DD-PBE0 on HSE06 geometries gives Mg_i in diamond cubic silicon (charge +1, spin 1/2, about Td symmetry, nucleus: Mg with 10 Si at 2.50 to 2.78 Å, part of the defect and with the most spin) (remark: probably depends on the cell's size; sensitive to the k-mesh; the isotropic part lacks core polarization) an isotropic ²⁵Mg hyperfine coupling a of -91.7 MHz and an axial ²⁵Mg hyperfine coupling b (A∥ = a + 2b) of 0.00 MHz.

r²SCAN gives a Ga atom (bonded to 5 O; 3.92 Å from the defect) at an O vacancy (charge 0; the missing O was bonded to 1 In and 2 Ga; nearest metals Ga at 1.4 Å, In at 1.7 Å, Ga at 2.6 Å, Ga at 3.5 Å and Ga at 3.5 Å) in amorphous oxide of In and Ga in the atomic ratio 1:5 (remark: such values missed their lab check; a learned potential made the glass; includes a lasting rearrangement of the glass) a quadrupole coupling C_Q of ⁷¹Ga of 16.5 MHz and a field-gradient asymmetry η of 0.14.

PBEsol on r2SCAN geometries gives an extra Ag atom in organosilicate glass (SiCOH) with one methyl group to three Si (mean over cells' lowest sites) (remark: not checked against measurements; the glass is a bond-switching model; inside a band) a transition level above valence band (+2/+1) of -0.88 eV.

optB88-vdW//rev-vdW-DF2 gives COOH/Ru(0001) with 2.5 acac nm⁻² preadsorbed (1.59 nm² cell, acac: acetylacetonate) (remark: the same calculation in rev-vdW-DF2 missed its lab check on clean surfaces) a formation energy (against H2O(g), CH4(g) and H2(g)) of 0.83 eV.

PBEsol on r2SCAN geometries gives Os_Al in Mo3Al [Pm-3n] (chemical potentials bounded by the elemental phases or spontaneous vacancy formation, competing compounds not considered) (remark: not checked against measurements) a solution energy (Mo-rich, Os from bulk Os) of 0.60 eV and a solution energy (Al-rich, Os from bulk Os) of 1.56 eV.

HSE06 on r2SCAN+rVV10 geometries gives vacancy-compensated Na-substituted B1-ZnO (dopant cation fraction 8.33%, 4.17% of O sites empty) (stress-free, Zn44Na4O46 SQS supercell, one configuration) (remark: the same calculation in r2SCAN+rVV10 missed its lab check) an energy relative to the wurtzite phase of 179.2 meV per formula unit.

PBE0-D3(BJ)//ωB97X-D3(BJ) gives the gas-phase ligand exchange In(C2H5)2(CH3) + Zn(C2H5)2 → In(C2H5)3 + Zn(C2H5)(CH3) (remark: not checked against measurements) a reaction enthalpy at 298 K of -4.2 kJ/mol.

r2SCAN ΔSCF gives a hydroxyl's O at interstitial H (charge -1; with two electrons trapped on metals) in amorphous In-Ga-Zn oxide (In:Ga:Zn = 2:3:1) (remark: a learned potential made the glass; some sites may ionize in a larger cell; some sites aren't minima in HSE06; some sites include a lasting rearrangement of the glass; most sites are probably less stable than at charge +1) a scatter (1σ) of the core-level O 1s binding-energy shift (over 34 sites) of 0.49 eV.

r2SCAN on HSE06 geometries gives Hf_Al in theta-alumina [C2/m] (charge 0, spin 1/2, on the Al site with 6 O at a mean 1.93 Å, about Cs symmetry, nucleus: Al with 6 O at 1.84 to 2.00 Å, 4.39 Å from the atom with the most spin) (remark: the isotropic part lacks core polarization) an isotropic ²⁷Al hyperfine coupling a of 35.9 MHz and an axial ²⁷Al hyperfine coupling b (A∥ = a + 2b) of 1.50 MHz.

r²SCAN predicts that an O atom (of a hydroxyl; neighbours Ga at 1.86 Å (which has 3 O), Zn at 2.05 Å (4 O); H at 1.005 Å; 1.01 Å from the defect) at an O vacancy holding two H (charge +2; as one H on metal and a hydroxyl; the missing O was bonded to 2 Ga and 2 Zn; nearest metals Ga at 1.7 Å, Ga at 2.3 Å, Zn at 2.4 Å, Zn at 2.5 Å and Ga at 3.5 Å) in amorphous Ga-Zn oxide (Ga:Zn = 2:1) (remark: not checked against measurements; a learned potential made the glass; without the cell's charged background, about 0.2 eV higher per unit of positive charge; with the core hole its sign may differ) has an initial-state O 1s binding-energy shift (relative to its element's mean in the defect-free film) of 0.26 eV and an initial-state O 1s binding-energy shift (relative to the same atom without the defect) of 0.53 eV.

G0W0@r2SCAN + r2SCAN relaxation energies predicts that Cd_Si in hafnium silicate (HfSiO4) [I41/amd] (remark: may be too deep; the host's gap may be too narrow; the carriers probably lie mostly on the host's atoms; not converged with the cell's size; not checked against measurements) has a transition level above valence band (+2/+1) of 1.33 eV.

HSE06 predicts that Ta on Sn's site next to Zn on Sn's site in rutile SnO2 [P42/mnm] (charge 0, spin 1/2, about Cs symmetry, nucleus: Zn with 5 O at 2.01 to 2.27 Å, part of the defect, 2.27 Å from the atom with the most spin) (remark: the isotropic part lacks core polarization) has a principal ⁶⁷Zn hyperfine value (smallest in size) of -4.69 MHz, a principal ⁶⁷Zn hyperfine value (middle in size) of -5.04 MHz and a principal ⁶⁷Zn hyperfine value (largest in size) of -5.42 MHz.

PBEsol gives S randomly substituted for Cu in copper (Cu) [Fm-3m] (12.0 for every 100 atomic sites of the perfect crystal) a density of 8.41 g/cm³ and a volume change from the perfect crystal with as many sites (uncertain by 0.5 points or more) of 4.7 %.

PBEsol ΔSCF on r2SCAN+rVV10 geometries gives an O atom (bonded to H and C, and to Hf of the surface; donating 2 H bonds to O) of intact adsorbed 2,2,6,6-tetramethyl-3,5-heptanedione (enol) on hydroxylated monoclinic HfO2(-111), with 2.3 terminal OH and 2.3 bridging OH per nm² (coverage 0.57 per nm²) (remark: its lab check passed, but had no case like this; at best metastable, as a reacted form is lower) a core-level O 1s binding energy (from the vacuum level of the adsorbate-free surface, calibrated to one measured line) of 538.86 eV and a core-level O 1s binding-energy shift (relative to the substrate's own line) of 3.51 eV.

LC-ωPBE-D3(BJ)/SMD//B3LYP-D4 gives OH⁻/N(CH3)4⁺ attack on the Si–O bond of Si(NH2)(OH)2–OSiH3 (SiON cluster model) in water (associative route in 1 M pre-associated etchant with 3 extra explicit solvent waters) (remark: this method missed its lab check) a Gibbs energy of the fourth transition state relative to the separated reactants (Si-O breaks, 25 °C) of 32.0 kJ/mol and a Gibbs energy of the product complex relative to the separated reactants (25 °C) of -10.9 kJ/mol.

r2SCAN+rVV10 predicts that polar orthorhombic (Pca21) Hf0.5Zr0.5O2 with Y on 6.25% of the cation sites and Ta on 6.25% of the cation sites ((001) film at +2% biaxial strain, one quasi-random Hf14Zr14Y2Ta2O64 cell, uniform polarization reversal with the polar and spacer layers swapping roles) (remark: not checked against measurements) has an energy of the reversed state relative to the start, with the dopants left in place of -2.5 meV per formula unit and a spontaneous polarization (half the charge switched along c) of 45.0 μC/cm².